Computed values

tetragonal MnRh2S4 (No. 141), palladium substituting for rhodium, substituted fraction x = 1/8 / r²SCAN+rVV10 / ΔE_sub: 1.17 eV
rhombohedral BaCa2Mg2In2 (No. 166), germanium substituting for indium, substituted fraction x = 1/8 / DFT-HSE06 (remark: doubtful: it includes the strain energy of another functional's geometry) / ΔE_sub: -0.28 eV
rhombohedral Ba2LaTaO6 (No. 148), platinum substituting for tantalum, substituted fraction x = 1/4 / MACE-MPA-0+D3(BJ) (machine-learned potential) / ΔE_sub: 8.70 eV
monoclinic lanthanum diselenide (No. 14), bismuth substituting for selenium (next to 1 Se), substituted fraction x = 1/16 / DFT-PBEsol (remark: doubtful) / ΔE_sub: 1.01 eV
orthorhombic Cs2Pt3Se4 (No. 69), phosphorus substituting for selenium, substituted fraction x = 1/16 / DFT-r2SCAN / ΔE_sub: 0.91 eV
monoclinic BaCuSi2P3 (No. 11), aluminum substituting for silicon, substituted fraction x = 1/8 / DFT-r2SCAN / ΔE_sub: 0.08 eV
hexagonal NbAu2 (No. 191), indium substituting for niobium, substituted fraction x = 1/9 / optB88-vdW (remark: doubtful: it includes the strain energy of another functional's geometry) / ΔE_sub: 1.14 eV
Ag2ZnGeSe4 (I-4), Sn substituting for Ge, 1 in 5 / DFT-r2SCAN / ΔE_sub: -0.29 eV
CaSn2O4 (Imma), Sb substituting for Sn (6-fold site), 1 in 8 / DFT-HSE06 / ΔE_sub: 2.16 eV
triclinic Cd4HgS4Se (No. 1), bismuth substituting for sulfur (site 4 of 4), substituted fraction x = 1/12 / DFT-r2SCAN / ΔE_sub: 2.49 eV
hexagonal ScTiNi (No. 189), hafnium substituting for titanium, substituted fraction x = 1/9 / DFT-r2SCAN / ΔE_sub: 0.09 eV
hexagonal AuCu3 (No. 194), manganese substituting for copper, substituted fraction x = 1/18 / DFT-PBEsol / ΔE_sub: 0.34 eV
orthorhombic lead(II,IV) oxide (No. 55), zinc substituting for lead (site 2 of 2), substituted fraction x = 1/12 / DFT-PBEsol / ΔE_sub: 0.21 eV
LiNbO3-type ZnSnO3 (R3c), Re substituting for Zn, 1 in 8 / DFT-HSE06 (remark: doubtful: it includes the strain energy of another functional's geometry) / ΔE_sub: 3.85 eV
tetragonal Ti2Ag (No. 139), silicon substituting for titanium, substituted fraction x = 1/18 / PET-OMat-S (machine-learned potential) / ΔE_sub: -0.53 eV
tetragonal Nb6MoRu (No. 139), iridium substituting for ruthenium, substituted fraction x = 1/4 / DFT-PBEsol / ΔE_sub: -0.54 eV
tetragonal Fe6CoNi5 (No. 123), platinum substituting for cobalt, substituted fraction x = 1/4 / PET-OMat-S (machine-learned potential) / ΔE_sub: -0.52 eV
orthorhombic Ga3AlP2As2 (No. 38), antimony substituting for arsenic, substituted fraction x = 1/8 / vdW-DF-cx (remark: doubtful: it includes the strain energy of another functional's geometry) / ΔE_sub: 0.80 eV
orthorhombic Ru2Si (No. 62), iron substituting for silicon, substituted fraction x = 1/8 / DFT (LDA) (remark: doubtful: it includes the strain energy of another functional's geometry) / ΔE_sub: 1.44 eV
ScTe (P63/mmc), Nb substituting for Sc, 1 in 16 / DFT-HSE06 / ΔE_sub: 2.23 eV
orthorhombic Cu2SiS3 (No. 36), bismuth substituting for silicon, substituted fraction x = 1/6 / DFT-r2SCAN / ΔE_sub: 2.25 eV
hexagonal ScHfPt4Al2 (No. 187), niobium substituting for hafnium, substituted fraction x = 1/4 / DFT-HSE06 (remark: doubtful: it includes the strain energy of another functional's geometry) / ΔE_sub: 1.46 eV
monoclinic Zr2TiSnTe8 (No. 10), selenium substituting for tellurium (next to 1 Sn, 1 Ti and 1 Zr), substituted fraction x = 1/16 / DFT (LDA) (remark: doubtful: it includes the strain energy of another functional's geometry) / ΔE_sub: -0.53 eV
Pb4Sn3S4Se3 (Cm), As substituting for S (site 3 of 4), 1 in 12 / DFT-HSE06 (remark: doubtful: it includes the strain energy of another functional's geometry) / ΔE_sub: 1.18 eV
trigonal RbNaPb2As2 (No. 156), bismuth substituting for lead (site 2 of 2), substituted fraction x = 1/8 / r²SCAN+SOC (remark: doubtful) / ΔE_sub: 0.66 eV
tetragonal SrGa2Al6 (No. 123), silicon substituting for aluminum (site 2 of 3), substituted fraction x = 1/24 / WC (remark: doubtful: it includes the strain energy of another functional's geometry) / ΔE_sub: 0.49 eV
cubic ScCuZnAl (No. 216), manganese substituting for scandium, substituted fraction x = 1/8 / DFT-PBEsol / ΔE_sub: 1.98 eV
NiAs-type titanium monoselenide (No. 194), zinc substituting for titanium, substituted fraction x = 1/18 / DFT-r2SCAN / ΔE_sub: 2.10 eV
monoclinic CaGa4O7 (No. 15), rhenium substituting for gallium (site 2 of 2), substituted fraction x = 1/8 / SevenNet-0 (machine-learned potential) / ΔE_sub: 4.41 eV
tetragonal TiTa3Co8 (No. 115), niobium substituting for tantalum (next to 12 Co and 4 Ta), substituted fraction x = 1/6 / DFT-r2SCAN / ΔE_sub: 0.07 eV
monoclinic Y6Sb5Se (No. 12), arsenic substituting for antimony (site 2 of 3), substituted fraction x = 1/15 / r²SCAN+SOC (remark: doubtful: it includes the strain energy of another functional's geometry) / ΔE_sub: -0.74 eV
ZrPt3Se5Te3 (P3m1), I substituting for Se (site 5 of 5), 1 in 15 / rVV10 / ΔE_sub: 0.07 eV